DFT results

With r2SCAN, we obtain for ZrO₂ [Pca2₁, #29] (polar orthorhombic, shortest axis b and longest a, shear system (001)[010], other five stress components relaxed) a relative change in shear-plane spacing at 1.4% shear strain of 0.0 %, a relative change in shear-plane spacing at 3.5% shear strain of 0.0 %, a relative change in shear-plane spacing at 5.2% shear strain of 0.1 %, a relative change in shear-plane spacing at 6.1% shear strain of 0.1 %, a relative change in shear-plane spacing at 7% shear strain of 0.1 % and a relative change in shear-plane spacing at 8.8% shear strain of 0.2 %.
Calculations on WC [P-6m2] (WC-type structure, in biaxial tension in (10-10), equal strains in the plane, free along its normal) with r2SCAN (remark: past the first instability in r2SCAN) yield a through-thickness strain at 12% equibiaxial strain of -5.3 %, a through-thickness strain at 14% equibiaxial strain of -6.2 %, a through-thickness strain at 16% equibiaxial strain of -7.0 %, a through-thickness strain at 17% equibiaxial strain of -7.5 % and a through-thickness strain at 18% equibiaxial strain of -8.5 %.